Computed values

r2SCAN+D3(BJ) gives trigonal cadmium aluminum tin oxide CdAl2SnO6 in P-3m1 (under biaxial strain of -1% in the (0001) plane) a cell parameter a of 3.124 Å, a cell length c of 13.67 Å, a density ρ of 5.476 g cm⁻³, an average nearest-neighbor distance ⟨d_NN⟩ of 1.899 Å, a minimum distance from Al to its nearest neighbors of 1.693 Å and a longest Al–X distance (X = first-shell neighbor) of 1.873 Å. DFT-r2SCAN predicts that Ta4Pd3Au in Pm (-0.5% biaxial strain in the (100) plane) has a cell parameter a of 5.367 Å, a unit-cell parameter b of 4.578 Å, a cell length c of 5.444 Å, a density ρ of 15.41 g cm⁻³, an average nearest-neighbor distance ⟨d_NN⟩ of 2.666 Å and a minimum distance from Au to its nearest neighbors of 2.711 Å. DFT-r2SCAN gives monoclinic Sn5GeSe6 in C2/m a cell parameter a of 7.310 Å, a unit-cell parameter b of 12.62 Å, a cell length c of 7.292 Å, a density ρ of 5.965 g cm⁻³, an average nearest-neighbor distance ⟨d_NN⟩ of 2.914 Å and an interaxial angle β in the conventional cell of 109.4 deg. DFT-r2SCAN gives rhombohedral indium gallium nitride InGa6N7 in R3m (ε_[1-100] = -1%, uniaxial) a cell parameter a of 3.211 Å, a cell length c of 55.81 Å, a density ρ of 6.265 g cm⁻³, an average nearest-neighbor distance ⟨d_NN⟩ of 1.954 Å, a minimum distance from Ga to its nearest neighbors of 1.921 Å and a longest Ga–X distance (X = first-shell neighbor) of 1.971 Å. DFT-r2SCAN gives cubic barium strontium iridium selenide Ba2SrIrSe6 in Fm-3m a cell parameter a of 10.62 Å, a density ρ of 5.696 g cm⁻³ and an average nearest-neighbor distance ⟨d_NN⟩ of 2.755 Å. DFT-HSE06 gives orthorhombic ZnPb3SSe3 in Amm2 a cell parameter a of 4.230 Å, a unit-cell parameter b of 11.46 Å, a cell length c of 9.277 Å, a density ρ of 7.062 g cm⁻³, an average nearest-neighbor distance ⟨d_NN⟩ of 2.658 Å and a minimum distance from Pb to its nearest neighbors of 2.744 Å. DFT-PBEsol predicts that monoclinic Hg2Pb3S2Te3 in Cm (ε_[010] = +1.6%, uniaxial) has a cell parameter a of 14.84 Å, a unit-cell parameter b of 4.373 Å, a cell length c of 10.26 Å, a density ρ of 8.559 g cm⁻³, an average nearest-neighbor distance ⟨d_NN⟩ of 2.832 Å and a minimum distance from Te to its nearest neighbors of 2.750 Å. DFT-r2SCAN gives rhombohedral Cd5S3SeTe in R3m (at 8 GPa) a cell parameter a of 3.852 Å, a cell length c of 47.74 Å, a density ρ of 7.024 g cm⁻³, an average nearest-neighbor distance ⟨d_NN⟩ of 2.707 Å, a minimum distance from Cd to its nearest neighbors of 2.665 Å and a longest Cd–X distance (X = first-shell neighbor) of 2.908 Å. r2SCAN+rVV10 gives monoclinic tin platinum sulfide SnPt3S8 in C2/m a cell parameter a of 22.46 Å, a unit-cell parameter b of 3.578 Å, a cell length c of 6.189 Å, a density ρ of 6.663 g cm⁻³, an average nearest-neighbor distance ⟨d_NN⟩ of 2.407 Å and an interaxial angle β in the conventional cell of 105.8 deg. DFT-r2SCAN gives tetragonal ScSbS in P4/nmm (ε_[001] = +3%, uniaxial) a cell parameter a of 3.976 Å, a cell length c of 8.460 Å, a density ρ of 4.936 g cm⁻³, an average nearest-neighbor distance ⟨d_NN⟩ of 2.664 Å, a minimum distance from Sc to its nearest neighbors of 2.590 Å and a longest Sc–X distance (X = first-shell neighbor) of 3.321 Å. DFT-r2SCAN gives hexagonal intermetallic Cu3Sn in P63/mmc (under biaxial strain of +1.2% in the (11-20) plane) a cell parameter a of 5.571 Å, a cell length c of 4.293 Å, a density ρ of 9.033 g cm⁻³, an average nearest-neighbor distance ⟨d_NN⟩ of 2.610 Å, a minimum distance from Cu to its nearest neighbors of 2.566 Å and a longest Cu–X distance (X = first-shell neighbor) of 2.993 Å. As measured, unstrained Cu3Sn (phase not stated) has a density of 8.9 g/cm³ (298 K). DFT-r2SCAN gives Nb8Mn in I4/mmm a cell parameter a of 9.765 Å, a cell length c of 3.239 Å, a density ρ of 8.583 g cm⁻³ and an average nearest-neighbor distance ⟨d_NN⟩ of 2.757 Å.